First-principles data

| Compound | Space group | Functional | Modulus of rigidity (G) [GPa] | Young's modulus E [GPa] | Poisson ratio (ν) | D_calc [g/cm³] | Bulk modulus under hydrostatic loading [GPa] | AU |
|---|---|---|---|---|---|---|---|---|
| Dy2Cu12Ga5 | R-3m | DFT-r2SCAN | 51.3 | 135 | 0.32 | 8.87 | 124 | 0.09 |